Computed values

Q: What does PBE0-D3(BJ)//ωB97X-D3(BJ) give for the gas-phase insertion SiCl(CH3)3 + SiCl2 → CH3SiCl(CH3)SiCl2CH3?
A: The enthalpy of reaction at 298 K is -162.6 kJ mol⁻¹.

Task: estimate the r2SCAN-D4//PBE0-D3(BJ) result for the gas-phase reaction NbH3Cp2 → NbHCp2 + H2 (remark: not checked against measurements).
Answer: reaction enthalpy at 298 K 89.9 kJ mol⁻¹

Task: estimate the r2SCAN-D4//PBE0-D3(BJ) result for the gas-phase reaction Sr(OiPr)2 → Sr(OH)(OiPr) + propene (remark: not checked against measurements).
Answer: reaction enthalpy at 298 K 66.7 kJ mol⁻¹

Task: estimate the PW6B95-D3(BJ)//ωB97X-D3(BJ) result for the gas-phase ligand exchange SiH2Cl2 + Al(N(CH3)2)3 → SiH2ClN(CH3)2 + Al(N(CH3)2)2Cl (remark: not checked against measurements).
Answer: enthalpy of reaction at 298 K -59.6 kJ mol⁻¹